When SbGa4PAs4 [Cm] is calculated with DFT (PBE) (remark: doubtful: the gap is so narrow that the bands may be inverted), the average electron effective mass is 0.23 mₑ.

When HfTiNi2Sn2 [Pmn21] is calculated with DFT (PBE), the calculated band gap E_g is 0.4 eV.